{"compound": "Cr2C", "space_group": "Pnnm", "method": "r2SCAN", "rigidity modulus [GPa]": 107, "Young's modulus [GPa]": 251}
{"compound": "Ga2Y", "space_group": "P6/mmm", "method": "r2SCAN", "density ρ [g/cm³]": 6.07, "E_compound − E_competing phases [meV per atom]": -63, "crystal binding energy relative to isolated atoms [eV atom⁻¹]": 4.04, "DOS at E_F [per eV per atom]": 0.36}
{"compound": "Sn3PdO8", "space_group": "Cmmm", "method": "HSE06", "calculated min. direct gap [eV]": 2.42}
{"compound": "SrIrSi4", "space_group": "Pmma", "system": "(100) surface", "method": "PBEsol", "electron work function [eV]": 4.2}
{"compound": "Pd16Se7", "space_group": "I-43m", "method": "HSE06", "E_form [eV atom⁻¹]": -0.3}
{"compound": "ZrCaTeO6", "space_group": "P312", "method": "r2SCAN", "bulk modulus B [GPa]": 103}
{"compound": "Cu7V10Mg", "space_group": "Amm2", "method": "r2SCAN", "E_form [eV atom⁻¹]": 0.0}
{"compound": "Al4NiBeO8(0 2 1) surface", "space_group": "Cmc2_1", "method": "r2SCAN+U", "surface energy [J/m2]": 1.9}
{"compound": "GaTeI", "space_group": "Pnnm", "system": "Sb_Te center", "method": "r2SCAN+rVV10, against HSE06's band edges", "remark": "relaxed again to a b axis 8% shorter than its try's", "acceptor ionisation energy (E_A − E_V) [eV]": 0.71, "ionisation energy of the defect's deepest level with respect to the closer band edge [eV]": 0.71}
{"compound": "Zr3YN4(10-11) surface", "space_group": "P6_3mc", "method": "r2SCAN", "surface energy [J/m2]": 2.0}
{"compound": "Mo6ThSe3S5", "space_group": "R3", "method": "DD-RSH-CAM with spin-orbit coupling", "calculated energy band gap [eV]": 1.2}
{"compound": "nickel monoboride (NiB)", "space_group": "P4_2/nmc", "system": "(1 1 3) face, treated as non-magnetic", "method": "r2SCAN", "surface energy [J/m2]": 1.8}
{"compound": "ordered Mg0.5Zn0.5Te", "space_group": "P-4m2", "method": "a search for surface states (r2SCAN+rVV10)", "remark": "may differ on a face or cut of like energy", "semilocal-DFT surface bandgap [eV]": 2.11}
{"compound": "calcite-type InBO3", "space_group": "R-3c", "method": "r2SCAN+rVV10, without spin-orbit coupling, over all directions", "electron band mass [m₀]": 0.45}
{"compound": "HgFe4Mn", "space_group": "P4/nmm", "method": "r2SCAN", "net magnetic moment μ [μB/atom]": 2.4}
{"compound": "Ge2Se3", "space_group": "Cmc2_1", "method": "r2SCAN+rVV10", "rigidity modulus [GPa]": 12, "Young's modulus [GPa]": 31, "lab value": "Ge2Se3 (amorphous): shear modulus 8.86 GPa (glass, listed for glass transition range)"}